First-principles data

## Fe3Na7O8 (space group P-1, No. 2)
r²SCAN+U results
formation enthalpy: -1.72 eV/atom